Computed values

Task: estimate the r²SCAN result for YGaAl2N4 (space group Pmm2, No. 25).
Answer: energy of formation -1.25 eV/atom

Q: What does rev-vdW-DF2 give for Zr4FePd (space group P4/mmm, No. 123) (remark: doubtful: it includes the strain energy of another functional's geometry)?
A: The energy of formation is -0.30 eV/atom.

Q: What does PET-OMat-S (machine-learned potential) give for MgAuCuSn (space group F-43m)?
A: The energy of formation is -0.16 eV/atom.

Task: estimate the r²SCAN result for PbSi2CGe2 (space group P3m1, No. 156).
Answer: energy of formation 0.37 eV/atom

Q: What does PBEsol give for In2GaAlP4 (space group R3m)?
A: The energy of formation is -0.32 eV/atom.

Task: estimate the PET-OMat-S (machine-learned potential) result for Ba3Sr3P3ICl2 (space group Cm).
Answer: energy of formation -1.64 eV/atom

Task: estimate the HSE06 result for TaNbMn (space group Ima2, No. 46).
Answer: energy of formation 0.63 eV/atom

Q: What does PET-OMat-S (machine-learned potential) give for BeAg2TiSe4 (space group I-4, No. 82)?
A: The energy of formation is -0.59 eV/atom.